DFT results

[BEEF-vdW on rev-vdW-DF2 geometries] HfO2(-111) (monoclinic, clean surface), ordered monolayer of the carboxylic acid C7H6O2 (R-COOH → RCOO* + H*, R = phenyl, H* on a surface anion), 4.58 molecules per nm², 2 per cell (remark: this kind of calculation missed its lab check; such changes were mostly too negative): coating-induced vacuum level shift without band bending = -1.94 eV